Calculated properties

At the r2SCAN meta-GGA level, CaLaSi2H2 (Amm2) shows an E_f of -0.66 eV atom⁻¹.
According to DFT (PBE), NaLiAu (#62) has an E_f of -0.35 eV atom⁻¹.
At the DFT (PBE) level, Rb2Au3Bi (#160) shows an E_f of -0.29 eV atom⁻¹.
According to r²SCAN+rVV10, RbNbBrCl5 (#1) has an E_f of -1.73 eV atom⁻¹.
At the r2SCAN meta-GGA level, LuNiGe3 (#65) shows an E_f of -0.52 eV atom⁻¹.
According to DFT (PBE), RbMg2Sb2H (#156) has an E_f of -0.33 eV atom⁻¹.
According to r²SCAN+rVV10, BaIn2Te (#63) has an E_f of -0.87 eV atom⁻¹.
At the r2SCAN meta-GGA level, Mg2PbP2 (Pnma) shows an E_f of -0.49 eV atom⁻¹.
At the r2SCAN meta-GGA level, Sr2Cu2Se (#166) shows an E_f of -0.90 eV atom⁻¹.
At the r²SCAN+rVV10 level, ZrGeTe (#129) shows an E_f of -0.92 eV atom⁻¹.
According to r²SCAN+D4, NbS2BrCl (#8) has an E_f of -1.03 eV atom⁻¹.
At the r2SCAN meta-GGA level, BaSrCaSeO6 (#216) shows an E_f of -2.37 eV atom⁻¹.
At the r2SCAN meta-GGA level, MoRhB (Pnma) shows an E_f of -0.33 eV atom⁻¹.
At the r2SCAN meta-GGA level, PbHgF4 (#166) shows an E_f of -2.08 eV atom⁻¹.
At the r²SCAN+rVV10 level, CsSrPSeS3 (#62) shows an E_f of -1.35 eV atom⁻¹.
At the DFT (PBEsol) level, BaMg7Hg2 (P4/mmm) shows an E_f of -0.18 eV atom⁻¹.
At the HSE06 hybrid DFT level, LuCu4Se2I3 (P3m1) shows an E_f of -0.77 eV atom⁻¹.
According to r2SCAN meta-GGA, Ta2NiH (Cc) has an E_f of -0.26 eV atom⁻¹.
At the r2SCAN meta-GGA level, ZrMnSi (#62) shows an E_f of -0.77 eV atom⁻¹.
At the r2SCAN meta-GGA level, NaOH·H2O (#33) shows an E_f of -1.25 eV atom⁻¹. Measurements on NaOH(H2O) (Pbca) find a formation enthalpy of -732.7 kJ/mol, or -1.266 eV/atom (298 K).
According to r²SCAN+rVV10, K2P2O5F2 (#15) has an E_f of -2.63 eV atom⁻¹.
According to DFT (PBEsol), Mg2IrH3 (#121) has an E_f of -0.37 eV atom⁻¹.
According to HSE06 hybrid DFT, MgTeO4 (P2/c) has an E_f of -1.62 eV atom⁻¹.
At the r2SCAN meta-GGA level, AlSnSbO6 (#149) shows an E_f of -2.12 eV atom⁻¹.